Computed values

Compound; Symmetry; System; Method; Remark; Result
L12 NbZn3; Pm-3m; (111) surface; DFT-PBE; -; surface energy γ 1.9 J/m²
GaAs–GaSb alloy (40% GaSb) doped with Zn to 10^19.18 cm⁻³, grown at 550 °C, anion share 0.5 and a hydrogen partial pressure of 10^−1 bar, with a post-growth anneal at 450 °C; -; -; VASP (PBEsol); an upper limit; log₁₀ of the charge carried by compensating defects in e per cm³ 12
Y2CF2; P-3m1, trigonal; -; DFT (r2SCAN); -; volume per atom 15 Å³ per atom
CuLaC; C2/m, monoclinic; (2 0 1) face; DFT (r2SCAN); -; E_vac − E_F 2.8 eV